Formula, Space group, Case, Theory, Electron affinity (EA) [eV]
Ga₅PAs₄ (112̄0) surface, "R3m, No. 160", thickness t = 6.0 Å, LAK, 4.71